Relaxed structures from a DFT study of the aqueous oxidation of the Si-Si bond of SiH(SiH3)(OH)-SiH3 (a cluster model of silicon) by H2O2 with NH3; 3 further explicit waters, its parts already together, multistep oxidation

They can include metastable forms and fragments. Learned potentials proposed many of the starting structures.

The reactants' complex (19 H, 1 N, 6 O and 3 Si atoms, singlet), relaxed in B3LYP-D4 in a continuum of water:
29
pbc="F F F"
O -0.12 -0.915 0.028
Si -0.234 -1.966 -1.206
Si -1.578 -1.08 -2.93
Si 1.889 -2.454 -2.112
O 0.767 -0.536 3.089
O 1.529 -1.126 2.012
N 1.066 1.464 -0.311
O -2.286 0.318 0.896
O 0.957 2.102 2.466
O -1.651 2.645 2.124
H 1.985 1.368 -0.754
H -0.847 -3.272 -0.799
H -1.725 -2.026 -4.073
H -0.983 0.178 -3.464
H -2.948 -0.744 -2.445
H 2.545 -1.212 -2.611
H 2.802 -3.056 -1.098
H 1.8 -3.404 -3.257
H 0.885 0.438 2.935
H 0.873 -1.101 1.234
H 0.496 2.112 -0.863
H 0.585 0.507 -0.248
H 1.177 1.834 0.655
H -2.84 0.454 0.114
H -1.47 -0.165 0.558
H 1.432 2.748 3.011
H 0.005 2.395 2.441
H -2.191 2.697 2.927
H -1.922 1.797 1.68

The products' complex (19 H, 1 N, 6 O and 3 Si atoms, singlet), relaxed in B3LYP-D4 in a continuum of water:
29
pbc="F F F"
O -0.403 0.011 -1.005
Si -1.475 -1.181 -0.953
Si -0.397 -3.278 -0.91
Si -2.332 -0.684 2.008
O -2.423 -1.094 0.419
O 1.35 0.109 1.035
N 0.333 2.6 1.683
O 1.725 -0.038 -2.57
O -1.136 2.52 -0.69
O 3.617 0.243 -0.623
H 0.886 -0.012 -2.018
H -2.46 -1.127 -2.073
H 0.508 -3.385 0.27
H -1.356 -4.417 -0.836
H 0.44 -3.486 -2.126
H -3.644 -0.978 2.632
H -2.031 0.761 2.161
H -1.274 -1.469 2.692
H 1.01 3.368 1.737
H 0.7 0.026 0.282
H 0.83 1.677 1.558
H -0.229 2.583 2.539
H -0.291 2.72 0.846
H 1.659 0.716 -3.175
H 2.223 0.139 0.585
H -2.1 2.541 -0.597
H -0.905 1.55 -0.845
H 3.001 0.135 -1.393
H 4.174 -0.55 -0.632

An intermediate (19 H, 1 N, 6 O and 3 Si atoms, singlet), relaxed in B3LYP-D4 in a continuum of water:
29
pbc="F F F"
O 1.776 -0.839 0.135
Si -0.052 -0.823 -0.039
Si -0.243 -3.144 0.302
Si -0.026 -0.026 -2.279
O -2.646 -0.962 0.943
O -1.913 -0.576 -0.263
N -2.312 2.144 -0.045
O 2.68 -1.497 2.621
O 2.488 1.761 -0.027
O 0.236 3.313 0.124
H 2.257 -1.366 -0.521
H -0.095 0.069 1.152
H 0.755 -3.867 -0.541
H 0.064 -3.528 1.712
H -1.579 -3.719 -0.025
H -0.817 -0.898 -3.195
H 1.359 0.025 -2.828
H -0.591 1.348 -2.418
H -3.203 -1.689 0.615
H -2.217 1.099 -0.166
H -2.796 2.542 -0.857
H -1.359 2.577 0.04
H -2.859 2.347 0.798
H 2.131 -2.246 2.898
H 2.349 -1.27 1.715
H 2.932 1.889 -0.879
H 2.293 0.786 0.019
H 1.035 2.729 0.07
H 0.354 3.823 0.94
